GGA-PBEsol predicts that ZnMn3Te4 in R3m, no. 160 (remark: not the ground state) has a calculated bandgap of 0.00 eV.
AM05 gives CuAl3P2Se2 in P-4m2, no. 115 ((001) plane strained biaxially by +1%) a calculated bandgap of 0.92 eV.